Compound  Symmetry  Method  Result
tetragonal Ba$_{2}$MnCoO$_{6}$  No. 123  DFT-PBEsol  magnetic moment 0.5 μB per atom
Mn2AuIn  P4/mmm  DFT-PBEsol  density 10.80 g/cm³; mean distance to the nearest neighbour 2.727 Å; lattice constant a 3.339 Å; lattice constant c 5.812 Å; mean distance from the In site to its 10 nearest neighbours 2.848 Å
trigonal AgBiNF  No. 156  rev-vdW-DF2  calculated smallest direct gap 1.288 eV
rhombohedral Zn$_{2}$SSe  No. 160  HSEsol  calculated band gap 2.3 eV